Simulation summary

| Compound | Space group | Case | Method | Result |
|---|---|---|---|---|
| wurtzite AlN | P63mc | Ga on Al's site next to Zr on Al's site, charge 0, spin 1/2, about Cs symmetry, nucleus: N with 3 Al at 1.85 to 1.87 Å and 1 Zr at 2.14 Å, 2.14 Å from the atom with the most spin | DFT-HSE06 | isotropic ¹⁴N hyperfine coupling a -0.34 MHz; axial ¹⁴N hyperfine coupling b (A∥ = a + 2b) 1.97 MHz; net spin on the atom (in its Voronoi cell) 0.052 electrons; net p spin on the atom (in its PAW sphere) 0.011 electrons |
| c-boron nitride | - | B vacancy complexed with a C-on-B substitution, charge +1, spin 3/2, about Cs symmetry, nucleus: N with 3 B at 1.53 Å, with the most spin | DFT-HSE06 | isotropic ¹⁴N hyperfine coupling a 15.7 MHz; axial ¹⁴N hyperfine coupling b (A∥ = a + 2b) 12.1 MHz; quadrupole coupling eQVzz/h of ¹⁴N 2.96 MHz; field-gradient asymmetry η 0.00; net spin on the atom (in its Voronoi cell) 0.692 electrons; net s spin on the atom (in its PAW sphere) 0.026 electrons |